DFT results

Calculations on the (001) surface of Sr2GaTaO6 in No. 87 with DFT-r2SCAN yield a surface energy of 1.33 J/m2.